compound & symmetry & method & result \\
\hline
In$_2$Se$_6$Zn$_3$ & #146 & r2SCAN+rVV10 and r2SCAN & elastic constant (C15) -0.6 GPa \\
L12 FeNi$_3$ & #221 & GGA-PBEsol & phonon-limited resistivity at 300 K 2 μΩ cm \\